Formula & Symmetry & System & Method & Remark & Result \\
\hline
SbB4N5 & No. 82 & - & SevenNet-l3i5 (machine-learned potential) & doubtful: the cell is unstable against strain in DFT & C44 183.1 GPa; polycrystalline Poisson's ratio ν (Hill average) 0.296; polycrystalline longitudinal sound velocity 10.22 km s⁻¹; polycrystalline shear wave velocity 5.503 km s⁻¹; Debye characteristic temperature from elastic data 936.0 K \\
TiCr2AlC2 & No. 194 & - & PET-OMat-S (machine-learned potential) & - & C44 131.6 GPa; polycrystalline Poisson's ratio ν (Hill average) 0.197; polycrystalline longitudinal sound velocity 7.849 km s⁻¹; polycrystalline shear wave velocity 4.823 km s⁻¹; Debye characteristic temperature from elastic data 713.3 K \\
Sc2MnMoO6 & R3 & - & PET-OMat-S (machine-learned potential) & - & C44 52.30 GPa; polycrystalline Poisson's ratio ν (Hill average) 0.345; polycrystalline longitudinal sound velocity 7.073 km s⁻¹; polycrystalline shear wave velocity 3.438 km s⁻¹; Debye characteristic temperature from elastic data 501.2 K \\
Ti2TaCu6 & No. 191 & - & EAM (force field) & - & C44 28.07 GPa; polycrystalline Poisson's ratio ν (Hill average) 0.328; polycrystalline longitudinal sound velocity 4.570 km s⁻¹; polycrystalline shear wave velocity 2.314 km s⁻¹; Debye characteristic temperature from elastic data 321.1 K \\
Rh8Ni & No. 139 & - & SevenNet-l3i5 (machine-learned potential) & - & C44 145.6 GPa; polycrystalline Poisson's ratio ν (Hill average) 0.337; polycrystalline longitudinal sound velocity 5.925 km s⁻¹; polycrystalline shear wave velocity 2.938 km s⁻¹; Debye characteristic temperature from elastic data 407.9 K \\
Tl2S & No. 164 & cell parameters taken from Tl2Se & PET-OMAD-S (machine-learned potential) & doubtful: a control may not isolate what it is meant to, or may not be quite as described & C44 12.55 GPa \\
Li2Ba2PBi & P-6m2 & - & PET-OMat-S (machine-learned potential) & - & C44 24.55 GPa; polycrystalline Poisson's ratio ν (Hill average) 0.210; polycrystalline longitudinal sound velocity 3.522 km s⁻¹; polycrystalline shear wave velocity 2.135 km s⁻¹; Debye characteristic temperature from elastic data 226.4 K \\
CsRb3Gd4O8 & No. 166 & - & MACE-MPA-0 (machine-learned potential) & - & C44 27.05 GPa; polycrystalline Poisson's ratio ν (Hill average) 0.265; polycrystalline longitudinal sound velocity 4.482 km s⁻¹; polycrystalline shear wave velocity 2.534 km s⁻¹; Debye characteristic temperature from elastic data 317.2 K \\